Calculated properties

With r2SCAN, we obtain for Mo3GaC (Pm-3m) a bulk modulus of 246 GPa.
With PBE, we obtain for D019 VCo3 a bulk modulus of 250 GPa.
With r2SCAN, we obtain for Ti2Ta3Al2C3 (R-3m) a bulk modulus of 193 GPa.
With PBE, we obtain for ZnTiN2 (Pna21) a bulk modulus of 155 GPa.